Calculated properties

Crystal, Case, Method, Minimum S-Cu distance [Å], QTAIM (Bader) atomic charge of the S solute [e], Volume of the S solute's Voronoi cell [Å^3]
"interstitial S atom at the asymmetric Σ75 interface joining (3 -4 0) and (2 -11 10) faces of fcc Cu grains, 52.2° misorientation", "ML-potential energy ranking 2 of 62 (1 = lowest energy), solute loading 1.04 atoms per nm²", r²SCAN, 2.29, -0.76, 12.5